DFT results

HSE06 on r2SCAN geometries gives an O atom (bonded to 3 In and 1 Zn; 2.90 Å from the defect) at an O vacancy (charge +2; the missing O was bonded to 2 In and 1 Ga; nearest metals Ga at 1.3 Å, In at 2.4 Å, In at 2.5 Å, Zn at 2.9 Å and In at 3.3 Å) in amorphous In-Ga-Zn-O (In:Ga:Zn = 10:1:1) (remark: such values missed their lab check; a learned potential made the glass; includes a lasting rearrangement of the glass) a C_Q(¹⁷O) of -1.41 MHz.
r2SCAN meta-GGA predicts that an O atom (bonded to 3 In and 1 Zn; 3.63 Å from the defect) at an O vacancy (charge +2; the missing O was bonded to 3 In and 1 Zn; nearest metals In at 2.2 Å, In at 2.3 Å, Zn at 2.7 Å, In at 2.7 Å and In at 3.4 Å) in amorphous indium zinc oxide with an atomic In:Zn ratio of 5:1 (remark: such values missed their lab check; a learned potential made the glass; the sign means little, as η is near 1) has a C_Q(¹⁷O) of -1.04 MHz and an electric field gradient asymmetry parameter of 0.95.
HSE06 on r2SCAN geometries gives an O atom (bonded to 4 In at 2.10 to 2.25 Å) in amorphous In-Ga-Zn-O (In:Ga:Zn = 4:1:1) (sample 7, generated by quenching, no defect introduced) (remark: such values missed their lab check; a learned potential made the glass) a C_Q(¹⁷O) of -2.38 MHz.
r2SCAN meta-GGA gives an O atom (bonded to 4 Zn; 3.91 Å from the defect) at interstitial H (charge +1; as a hydroxyl; nearest metals Zn at 2.2 Å, Zn at 2.4 Å, Zn at 2.4 Å, Zn at 2.7 Å and In at 2.7 Å) in amorphous indium zinc oxide with an atomic In:Zn ratio of 1:5 (remark: such values missed their lab check; a learned potential made the glass; includes a lasting rearrangement of the glass) a C_Q(¹⁷O) of 2.83 MHz and an electric field gradient asymmetry parameter of 0.54.
LAK on r2SCAN geometries predicts that an O atom (bonded to 3 Ga; 3.96 Å from the defect) at interstitial H (charge +1; as a hydroxyl; nearest metals Ga at 2.3 Å, Zn at 2.5 Å, In at 2.6 Å, Ga at 3.0 Å and In at 3.2 Å) in amorphous In-Ga-Zn oxide (In:Ga:Zn = 2:3:1) (remark: such values missed their lab check; a learned potential made the glass) has a C_Q(¹⁷O) of 4.85 MHz.
r2SCAN meta-GGA gives an O atom (bonded to 2 In and 1 Ga at 1.83 to 2.19 Å) in amorphous In-Ga-Zn-O (In:Ga:Zn = 3:1:1) (sample 5, generated by quenching, no defect introduced) (remark: such values missed their lab check; a learned potential made the glass) a C_Q(¹⁷O) of 4.86 MHz and an electric field gradient asymmetry parameter of 0.14.
HSE06 on r2SCAN geometries gives an O atom (bonded to 1 In, 1 Ga and 2 Zn at 1.86 to 2.18 Å) in amorphous InGaZnO4 (cooled at 3 K/ps) (defect-free, quenched sample 6) (remark: such values missed their lab check; a learned potential made the glass; the sign means little, as η is near 1) a C_Q(¹⁷O) of -3.60 MHz.
HSE06 on r2SCAN geometries gives an O atom (bonded to 1 Ga and 3 Zn; 3.80 Å from the defect) at an O vacancy (charge +2; the missing O was bonded to 1 Ga and 2 Zn; nearest metals Zn at 2.2 Å, Zn at 2.3 Å, Ga at 2.7 Å, Ga at 3.1 Å and Zn at 3.3 Å) in amorphous gallium zinc oxide with an atomic Ga:Zn ratio of 1:5 (remark: such values missed their lab check; a learned potential made the glass; includes a lasting rearrangement of the glass) a C_Q(¹⁷O) of 2.60 MHz.
r2SCAN meta-GGA predicts that an O atom (bonded to 3 Ga; 2.83 Å from the defect) (the lower in coupling of 2 such) at an O vacancy holding one H (charge -1; as H on metal; the missing O was bonded to 2 Ga and 1 Zn; nearest metals Ga at 1.6 Å, Ga at 1.6 Å, Zn at 2.3 Å, Ga at 2.9 Å and Ga at 3.1 Å) in amorphous gallium zinc oxide with an atomic Ga:Zn ratio of 5:1 (remark: such values missed their lab check; a learned potential made the glass; metals trap two of the electrons) has a C_Q(¹⁷O) of 5.68 MHz and an electric field gradient asymmetry parameter of 0.27.
LAK on r2SCAN geometries gives an O atom (bonded to 2 In and 1 Zn; 2.81 Å from the defect) at an O vacancy with one H 3.5 Å away (charge -1; as H on metal; the missing O was bonded to 1 Ga and 3 Zn; the metals nearest to the vacant site are Zn at 1.5 Å, Ga at 1.7 Å, Zn at 2.0 Å, In at 3.3 Å and Ga at 3.5 Å) in amorphous In-Ga-Zn-O (In:Ga:Zn = 3:2:1) (remark: such values missed their lab check; a learned potential made the glass; metals trap two of the electrons, and in HSE06 such forms are almost never as stable as charge +1) a C_Q(¹⁷O) of 5.17 MHz.
r2SCAN meta-GGA gives an O atom (bonded to 3 Ga at 1.85 to 1.87 Å) in amorphous Ga-Zn oxide (Ga:Zn = 1:1) (defect-free, quenched sample 5) (remark: such values missed their lab check; a learned potential made the glass) a C_Q(¹⁷O) of 5.40 MHz and an electric field gradient asymmetry parameter of 0.34.
HSE06 on r2SCAN geometries predicts that an O atom (bonded to 3 In; to 4 In without the defect; 2.56 Å from the defect) at an O vacancy holding one H (charge +1; as H on metal; the missing O was bonded to 4 In; nearest metals In at 2.0 Å, In at 2.1 Å, In at 2.2 Å, In at 2.9 Å and In at 3.5 Å) in In$_{2}$O$_{3}$ with an amorphous structure (remark: such values missed their lab check; a learned potential made the glass) has a C_Q(¹⁷O) of 4.68 MHz.
r2SCAN meta-GGA predicts that an O atom (bonded to 3 Ga; 3.53 Å from the defect) at interstitial H (charge +1; as a hydroxyl; nearest metals Ga at 2.3 Å, Ga at 2.3 Å, Ga at 2.5 Å, Ga at 2.5 Å and Ga at 3.1 Å) in Ga$_{2}$O$_{3}$ with an amorphous structure (remark: such values missed their lab check; a learned potential made the glass) has a C_Q(¹⁷O) of 4.84 MHz and an electric field gradient asymmetry parameter of 0.31.
LAK on r2SCAN geometries predicts that an O atom (bonded to 1 Ga and 3 Zn; 3.58 Å from the defect) at an O vacancy holding one H (charge -1; as H on metal; the missing O was bonded to 4 Zn; nearest metals Zn at 1.7 Å, Zn at 2.0 Å, Zn at 2.3 Å, Zn at 2.7 Å and Zn at 3.3 Å) in amorphous Ga-Zn oxide (Ga:Zn = 1:2) (remark: such values missed their lab check; a learned potential made the glass; it may ionize in a larger cell; metals trap two of the electrons, and in HSE06 such forms are almost never as stable as charge +1; includes a lasting rearrangement of the glass) has a C_Q(¹⁷O) of 1.82 MHz.
LAK on r2SCAN geometries gives an O atom (bonded to 1 In, 1 Ga and 2 Zn; 3.13 Å from the defect) at an O vacancy (charge 0; the missing O was bonded to 1 Ga and 3 Zn; nearest metals Zn at 1.2 Å, Ga at 1.9 Å, Zn at 2.3 Å, Zn at 2.6 Å and Zn at 3.6 Å) in amorphous In-Ga-Zn-O (In:Ga:Zn = 2:1:2) (remark: such values missed their lab check; a learned potential made the glass) a C_Q(¹⁷O) of -2.58 MHz.
LAK on r2SCAN geometries gives an O atom (bonded to 2 In and 1 Ga; 3.11 Å from the defect) at an O vacancy (charge 0; the missing O was bonded to 3 In and 1 Ga; nearest metals Ga at 1.6 Å, In at 2.0 Å, In at 2.3 Å, In at 2.7 Å and Ga at 3.4 Å) in amorphous In-Ga oxide (In:Ga = 3:1) (remark: such values missed their lab check; a learned potential made the glass; it may ionize in a larger cell) a C_Q(¹⁷O) of 3.65 MHz.
r2SCAN meta-GGA predicts that an O atom (bonded to 1 In, 1 Ga and 1 Zn; 3.67 Å from the defect) at interstitial H (charge -1; as a hydroxyl; nearest metals Zn at 2.5 Å, Zn at 2.6 Å, Ga at 2.7 Å, In at 2.9 Å and Zn at 3.0 Å) in amorphous In-Ga-Zn-O (In:Ga:Zn = 1:1:2) (remark: such values missed their lab check; a learned potential made the glass; metals trap two of the electrons, and in HSE06 such forms are almost never as stable as charge +1; includes a lasting rearrangement of the glass) has a C_Q(¹⁷O) of 3.03 MHz and an electric field gradient asymmetry parameter of 0.62.
HSE06 on r2SCAN geometries predicts that an O atom (bonded to 1 In and 2 Ga; 2.76 Å from the defect) at an O vacancy holding one H (charge +1; as H on metal; the missing O was bonded to 2 In and 2 Ga; nearest metals Ga at 1.8 Å, In at 2.2 Å, Ga at 2.3 Å, In at 2.4 Å and Ga at 3.4 Å) in amorphous indium gallium oxide with an atomic In:Ga ratio of 2:1 (remark: such values missed their lab check; a learned potential made the glass; the structure isn't a minimum in HSE06) has a C_Q(¹⁷O) of 6.46 MHz.
LAK on r2SCAN geometries gives an O atom (bonded to 2 In and 2 Zn; to 1 In and 3 Zn without the defect; 1.90 Å from the defect) at an O vacancy with one H 3.6 Å away (charge -1; as H on metal; the missing O was bonded to 1 In and 3 Zn; the metals nearest to the vacant site are In at 2.0 Å, Zn at 2.1 Å, In at 2.4 Å, In at 2.6 Å and Zn at 3.1 Å) in amorphous indium zinc oxide with an atomic In:Zn ratio of 1:1 (remark: such values missed their lab check; a learned potential made the glass; it may ionize in a larger cell; metals trap two of the electrons, and in HSE06 such forms are almost never as stable as charge +1) a C_Q(¹⁷O) of 2.51 MHz.
HSE06 on r2SCAN geometries predicts that an O atom (bonded to 2 In and 1 Zn; to 3 In and 1 Zn without the defect; 3.93 Å from the defect) at interstitial H (charge -1; as a hydroxyl; nearest metals In at 2.4 Å, In at 2.6 Å, Zn at 2.7 Å, Zn at 2.7 Å and In at 2.8 Å) in amorphous indium zinc oxide with an atomic In:Zn ratio of 2:1 (remark: such values missed their lab check; a learned potential made the glass; it may ionize in a larger cell; metals trap two of the electrons, and in HSE06 such forms are almost never as stable as charge +1; the sign means little, as η is near 1) has a C_Q(¹⁷O) of 1.27 MHz.
LAK on r2SCAN geometries gives an O atom (bonded to 2 In and 2 Ga; 2.68 Å from the defect) at interstitial H (charge +1; as a hydroxyl; nearest metals Ga at 2.3 Å, In at 2.4 Å, Ga at 2.5 Å, In at 2.7 Å and Ga at 2.8 Å) in amorphous In-Ga oxide (In:Ga = 1:5) (remark: such values missed their lab check; a learned potential made the glass) a C_Q(¹⁷O) of -1.98 MHz.
r2SCAN meta-GGA gives an O atom (bonded to 4 In; 3.17 Å from the defect) at interstitial H (charge -1; as a hydroxyl; nearest metals In at 2.5 Å, In at 2.6 Å, In at 2.6 Å, Ga at 2.7 Å and Zn at 3.0 Å) in amorphous In-Ga-Zn-O (In:Ga:Zn = 5:1:3) (remark: such values missed their lab check; a learned potential made the glass; it may ionize in a larger cell; metals trap two of the electrons, and in HSE06 such forms are almost never as stable as charge +1) a C_Q(¹⁷O) of -2.92 MHz and an electric field gradient asymmetry parameter of 0.27.
HSE06 on r2SCAN geometries gives an O atom (bonded to 4 Zn; 3.02 Å from the defect) at an O vacancy holding two H (charge +2; as one H on metal and a hydroxyl; the missing O was bonded to 1 In and 3 Zn; nearest metals In at 1.9 Å, Zn at 2.2 Å, Zn at 2.2 Å, Zn at 2.3 Å and In at 3.3 Å) in amorphous indium zinc oxide with an atomic In:Zn ratio of 1:3 (remark: such values missed their lab check; a learned potential made the glass) a C_Q(¹⁷O) of 2.20 MHz.
r2SCAN meta-GGA gives an O atom (bonded to 2 Ga and 1 Zn; 2.52 Å from the defect) at interstitial H (charge -1; as a hydroxyl; nearest metals Zn at 2.3 Å, Zn at 2.4 Å, Zn at 2.6 Å, Ga at 2.8 Å and Ga at 3.5 Å) in amorphous In-Ga-Zn oxide (In:Ga:Zn = 1:2:1) (remark: such values missed their lab check; a learned potential made the glass; metals trap two of the electrons, and in HSE06 such forms are almost never as stable as charge +1; includes a lasting rearrangement of the glass) a C_Q(¹⁷O) of 4.26 MHz and an electric field gradient asymmetry parameter of 0.56.
r2SCAN meta-GGA predicts that an O atom (bonded to 2 Ga and 1 Zn; 3.47 Å from the defect) at an O vacancy (charge +2; the missing O was bonded to 2 Ga and 1 Zn; nearest metals Ga at 2.0 Å, Ga at 2.3 Å, Zn at 2.5 Å, Ga at 3.1 Å and Ga at 3.4 Å) in amorphous gallium zinc oxide with an atomic Ga:Zn ratio of 2:1 (remark: such values missed their lab check; a learned potential made the glass; includes a lasting rearrangement of the glass) has a C_Q(¹⁷O) of -4.38 MHz and an electric field gradient asymmetry parameter of 0.83.
HSE06 on r2SCAN geometries gives an O atom (bonded to 2 In and 1 Ga; 3.14 Å from the defect) at interstitial H (charge -1; as a hydroxyl; nearest metals Ga at 2.4 Å, Zn at 2.4 Å, Ga at 2.5 Å, Ga at 2.5 Å and In at 2.8 Å) in amorphous In-Ga-Zn-O (In:Ga:Zn = 1:4:1) (remark: such values missed their lab check; a learned potential made the glass; metals trap two of the electrons, and in HSE06 such forms are almost never as stable as charge +1) a C_Q(¹⁷O) of 5.27 MHz.
r2SCAN meta-GGA predicts that an O atom (bonded to 2 In and 1 Ga; 3.18 Å from the defect) at an O vacancy with one H 3.5 Å away (charge -1; as H on metal; the missing O was bonded to 3 In and 1 Zn; the metals nearest to the vacant site are In at 1.9 Å, In at 2.2 Å, In at 2.2 Å, In at 2.4 Å and Zn at 2.9 Å) in amorphous In-Ga-Zn-O (In:Ga:Zn = 4:2:3) (remark: such values missed their lab check; a learned potential made the glass; it may ionize in a larger cell; metals trap two of the electrons, and in HSE06 such forms are almost never as stable as charge +1) has a C_Q(¹⁷O) of 4.00 MHz and an electric field gradient asymmetry parameter of 0.73.
r2SCAN meta-GGA predicts that an O atom (bonded to 3 In and 1 Ga; 3.77 Å from the defect) at interstitial H (charge -1; as H on metal; nearest metals Ga at 1.7 Å, In at 1.9 Å, Ga at 2.9 Å, Ga at 3.0 Å and In at 3.5 Å) in amorphous indium gallium oxide with an atomic In:Ga ratio of 1:1 (remark: such values missed their lab check; a learned potential made the glass; usually not the lowest form at this charge) has a C_Q(¹⁷O) of 2.44 MHz and an electric field gradient asymmetry parameter of 0.30.
HSE06 on r2SCAN geometries predicts that an O atom (bonded to 2 In, 1 Ga and 1 Zn; 2.55 Å from the defect) at an O vacancy (charge 0; the missing O was bonded to 1 Ga and 3 Zn; nearest metals Ga at 1.6 Å, Zn at 1.7 Å, Zn at 1.9 Å, Zn at 2.4 Å and Zn at 3.4 Å) in amorphous In-Ga-Zn-O (In:Ga:Zn = 2:1:3) (remark: such values missed their lab check; a learned potential made the glass) has a C_Q(¹⁷O) of 3.36 MHz.
LAK on r2SCAN geometries predicts that an O atom (bonded to 1 In and 3 Zn; 3.13 Å from the defect) at interstitial H (charge -1; as H on metal; nearest metals Zn at 1.9 Å, In at 1.9 Å, Zn at 1.9 Å, Zn at 3.2 Å and Zn at 3.2 Å) in amorphous indium zinc oxide with an atomic In:Zn ratio of 1:2 (remark: such values missed their lab check; a learned potential made the glass; usually not the lowest form at this charge; includes a lasting rearrangement of the glass; the sign means little, as η is near 1) has a C_Q(¹⁷O) of -2.55 MHz.